Computed values

We ran HSE06 hybrid DFT on substitutional Te (Te_{Si}) in Si (charge +1, spin 1/2, about Td symmetry, nucleus: Si with 4 Si at 2.35 to 2.36 Å, 3.64 Å from the atom with the most spin, mean of 12 alike) (remark: probably depends on the cell's size; sensitive to the k-mesh; the isotropic part lacks core polarization) and found that its isotropic hyperfine constant a(²⁹Si) is -5.80 MHz and its silicon-29 dipolar hyperfine coupling constant (A∥ − A_iso)/2 is -0.29 MHz. We ran r2SCAN on HSE06 geometries on interstitial H next to interstitial H in alpha-quartz SiO2 (P3221) (charge -1, spin 1/2, about C2 symmetry, nucleus: Si with 4 O at 1.58 to 1.63 Å, 2.71 Å from the atom with the most spin, mean of 2 alike) (remark: this charge is never the stable one; the isotropic part lacks core polarization) and found that its isotropic hyperfine constant a(²⁹Si) is -2.54 MHz and its silicon-29 dipolar hyperfine coupling constant (A∥ − A_iso)/2 is -0.46 MHz. We ran r2SCAN on HSE06 geometries on Fe on Si's site in β-Si3N4 (P63/m) (charge -1, spin 5/2, about Cs symmetry, nucleus: Si with 4 N at 1.68 to 1.75 Å, 3.05 Å from the atom with the most spin, mean of 2 alike) (remark: the isotropic part lacks core polarization) and found that its isotropic hyperfine constant a(²⁹Si) is -3.67 MHz and its silicon-29 dipolar hyperfine coupling constant (A∥ − A_iso)/2 is -0.58 MHz. When the Si vacancy (V_{Si}) in 4H-SiC (P6₃mc) (4H polytype, charge -2, spin 1, on the quasi-cubic site of Si, about Cs symmetry, nucleus: Si with 4 C at 1.82 to 1.91 Å, 3.68 Å from the atom with the most spin, mean of 4 alike) is calculated with r2SCAN on HSE06 geometries (remark: not fully relaxed; the isotropic part lacks core polarization), the isotropic hyperfine constant a(²⁹Si) is 13.2 MHz and the silicon-29 dipolar hyperfine coupling constant (A∥ − A_iso)/2 is 0.32 MHz.